First-principles data

When tetragonal Fe$_3$Ni$_4$Zn [P4/mmm] (u: 7.0, double counting: fixed, bands: r2scan, kelvin: 600) is calculated with r2SCAN+DMFT at 600 K with U = 7 eV and a fixed double counting, paramagnetic, the paramagnetic DMFT band gap is 0.0 eV, the largest long-lived local moment along one axis in paramagnetic DMFT is 2.31 μB and the largest DMFT instantaneous local moment m$_{inst}$ along the spin quantisation axis is 2.61 μB. When the trigonal Nb$_4$Mn$_6$CoSi(01-12) surface [P-3m1] (no spin) is calculated with DFT (PBEsol), the E$_{vac}$ − E$_F$ is 4.26 eV. We ran r2SCAN meta-GGA on orthorhombic Sc$_2$FeRh$_4$AlB$_2$ [Pmc2$_1$] and found that its elastic shear modulus is 98 GPa and its Young modulus is 250 GPa. When Sc3Ge [P21/m] is calculated with r2SCAN meta-GGA (remark: the magnetic order is undecided), the magnetic moment per atom is 0.24 μB/atom. When hexagonal Y$_3$Zr$_4$Rh$_6$B$_8$ [P6/mmm] is calculated with r2SCAN meta-GGA, the density is 7.63 g/cm³, the E$_{hull}$ (compound itself excluded from the hull) is 133 meV atom⁻¹, the atomization energy per atom is 6.40 eV/atom and the density of states at the Fermi energy is 0.41 per eV per atom. When trigonal Au$_2$SbI [P-3m1] is calculated with r2SCAN+rVV10, the average volume per atom is 31.2 Å^3/atom. We ran r2SCAN+rVV10 on monoclinic Ge$_5$Te$_3$ [C2/m] and found that its E$_{form}$ is -0.01 eV/atom. We ran r2SCAN meta-GGA on the trigonal CoCuGa$_3$(10-10) surface [P3m1] (no spin) and found that its γ$_{surf}$ is 1.26 J/m2.